monoclinic In$_2$TeS$_4$ (space group #12) | r2SCAN+D3(BJ) (remark: doubtful: the cell and its end members may not have kept one structure) | ΔE$_{mix}$ vs. C2/m In$_2$Te$_5$ and C2/m In$_2$S$_5$: -144.5 meV atom⁻¹
In2Te4S (space group C2/m) | PET-MAD-S 1.6+D3(BJ) (machine-learned potential) (remark: doubtful: the cell and its end members may not have kept one structure) | ΔE$_{mix}$ vs. C2/m In$_2$Te$_5$ and C2/m In$_2$S$_5$: 112.0 meV atom⁻¹